DFT results

formula	system	functional	remark	result
Ir(CH2CHCH2)(ads) → Ir(CH2CCH2)(ads) + H(ads) on Ir(111) at a N precoverage of 5.8 nm⁻²	in-plane cell area 1.03 nm²	rev-vdW-DF2	this method puts whole depositions too far uphill	ΔEr (each adsorbed species calculated separately) 1.10 eV
Ag at the Ir/SiO2 coincidence phase boundary, (111) plane of Ir against the O-terminated (0001) plane of α-quartz SiO2	site of lowest segregation energy, one solute atom per 0.83 nm², near-coincidence match of 13:4 surface cells, in-plane rotation 13.9°, misfit accommodated by straining SiO2 -0.4% and -0.4%	DFT-r2SCAN	an idealized interface, with no sites tried inside the SiO2; the partner has distorted	solute-to-nearest-Ir distance for the Ag solute 2.76 Å; solute-to-nearest-O distance for the Ag solute 2.80 Å; solute-to-nearest-Si distance for the Ag solute 3.20 Å; QTAIM charge of the Ag solute 0.33 e; Voronoi atomic volume of segregated Ag 17.2 Å3